With HSE03, we obtain for SrMgAgSn$_{2}$ (I$\bar{4}$m2, #119) (-3% strain applied along the [001] axis) (remark: without LO-TO splitting) a highest optical phonon frequency at Γ of 238 cm-1.

With DFT-r2SCAN, we obtain for SrMgO$_{2}$ (P3$_{1}$21, #152) (in the BaMgO$_{2}$ lattice) a low-frequency dielectric constant of 15.0.

With DFT-HSE06, we obtain for NiCuIn$_{4}$ (P4/mmm, #123) (P = 3 GPa) a V/N of 19.6 Å^3/atom.

With BEEF-vdW, we obtain for Sc$_{2}$InAlN$_{4}$ (P4mm, #99) an electron effective mass m* of 0.30 m0.